Simulation summary

r²SCAN gives Hf2Zn3Al [Pmm2] a theoretical band gap with spin-orbit coupling of 0.00 eV.
r²SCAN gives Heusler MnRh2Ge a states at the Fermi level of 0.28 per eV per atom.
r²SCAN predicts that Zn3LaGe2 [C2/m] has a states at the Fermi level of 0.34 per eV per atom.
r²SCAN predicts that CaRuIrSi2 [I-4m2] (remark: metallic, and in good metals electrons carry most of the heat) has an electronic thermal conductivity by Wiedemann Franz at 300 K of 29 W/(m K), a bulk over shear modulus of 1.62, a longitudinal sound speed of 5.72 km/s, a transverse sound speed of 3.32 km/s, a mean sound speed of 3.69 km/s, a Debye temperature of 429 K and a minimum lattice thermal conductivity of 1.0 W/(m K).